According to DFT (LDA), a film with its surfaces parallel to the (111) planes of Cs2GeCl6 (~11 Å thick, outermost Cs replaced by Li) has an ionization potential of 7.82 eV.

According to PBE+D3(BJ), neutral antisite Se on the Te sublattice (SeTe) in ordered GaTe0.25Se0.75 in P3m1 (32 atoms per supercell) has a mean outward relaxation of the nearest neighbours around the defect of -0.053 Å and a max. displacement of host atoms of 0.053 Å.